Calculated properties

Compound; Space group; Functional; Energy of mixing ΔE_mix (reference states: TiNiSi and TiPtSi, both in space group F4̄3m) [meV atom⁻¹]
tetragonal PtNiTi₂Si₂; P4̄m2; GGA-PBE; 17.19